Formula  Space group  Functional  Calculated Eg^SOC [eV]
monoclinic EuO6Ra2U  P21/c, no. 14  r²SCAN  0.00
tetragonal Sb5SnY8  I-4, no. 82  r2SCAN+rVV10  0.00
tetragonal ordered Ta0.5Nb0.5Al  P4/mmm, no. 123  r²SCAN  0.00
rhombohedral InSbSn  R3m, no. 160  r2SCAN+rVV10  0.00
tetragonal AuCu4Ge3La2  P-4m2, no. 115  r²SCAN  0.00
Cs3Cd2PuBr9  P-3m1  r2SCAN+rVV10  0.00
monoclinic Ni8PtW2  C2/m, no. 12  r²SCAN  0.00
ScGeTe3  P21/m  HSE06  0.00